Calculated properties

We ran HSE12s+SOC on In$_{2}$Al$_{2}$AsSb$_{3}$ [Pmm2, orthorhombic] and found that its computed energy band gap is 0.81 eV.
When Zn5SeTe4 [R-3m] is calculated with r²SCAN, the computed energy band gap is 0.00 eV.
We ran r²SCAN on NaCP [Cc] and found that its computed energy band gap is 2.43 eV.
We ran GW (G₀W₀@PBE) on HfPdGe [F$\bar{4}$3m, cubic] and found that its computed energy band gap is 0.90 eV.
We ran GGA-PBEsol on B$_{2}$Al$_{4}$P$_{5}$As [P3m1, trigonal] (+0.75% biaxial strain in the (0001) plane) and found that its computed energy band gap is 0.56 eV.
When TaCoNiCu [Pmmm, orthorhombic] (on the lattice of TaRuNiCu) is calculated with HSE, the computed energy band gap is 0.00 eV.
When CoNiGa2 [P4/mmm] is calculated with PBEsol+SOC, the computed energy band gap is 0.00 eV.
We ran HSE on Ag2BeGeS4 [I-42m] (on the lattice of BeAg2SnS4) and found that its computed energy band gap is 1.70 eV.
When Al3B2NAs4 [R3m] (on the lattice of Ga3B2NAs4) is calculated with HISS (remark: doubtful), the computed energy band gap is 0.53 eV.
We ran r²SCAN on Mg$_{4}$Zn$_{2}$S$_{4}$TeSe [Cm, monoclinic] (+4.5% shear strain between [001] and [010]) and found that its computed energy band gap is 3.07 eV.
When MgZnSn [P6$_{3}$mc, hexagonal] is calculated with MS1, the computed energy band gap is 0.00 eV.
We ran LDA on Cu2HgGeSe2Te2 [Fmm2] (-0.8% biaxial strain in the (010) plane) and found that its computed energy band gap is 0.00 eV.
When La2YScO6 [P-6m2] is calculated with HSE, the computed energy band gap is 2.99 eV.
When RbNaZnO$_{2}$ [I4mm, tetragonal] is calculated with GW (G₀W₀@HSE06), the computed energy band gap is 4.25 eV.
When Al2PSb [Pmc21] is calculated with PBEsol+D3(BJ), the computed energy band gap is 0.73 eV.
We ran GW (G₀W₀@r²SCAN) on RbSnInBr$_{6}$ [P312, trigonal] and found that its computed energy band gap is 3.85 eV.
We ran B3PW91 on SrNiSeO$_{6}$ [P312, trigonal] (at 6 GPa) and found that its computed energy band gap is 3.40 eV.
We ran SOGGA on Cd$_{2}$Hg$_{2}$Zn$_{3}$Te$_{7}$ [R3m, rhombohedral] and found that its computed energy band gap is 0.21 eV.
We ran HISS on Ca2CdSe3 [Immm] and found that its computed energy band gap is 1.45 eV.
When CaSbS2Br [C2/m] is calculated with TASK, the computed energy band gap is 2.37 eV.
When Ga$_{4}$Al$_{2}$As$_{5}$P [Cm, monoclinic] is calculated with evGW0@PBEsol, the computed energy band gap is 1.83 eV.
We ran HSE on NaLi2V3O6 [Cm] (on the lattice of NaLi2Nb3O6) and found that its computed energy band gap is 0.69 eV.
We ran GGA-PBEsol on Sc$_{3}$GaN [Pm$\bar{3}$m, cubic] and found that its computed energy band gap is 0.00 eV.
We ran HSE on RbYIn$_{2}$Br$_{6}$ [R3, rhombohedral] and found that its computed energy band gap is 3.73 eV.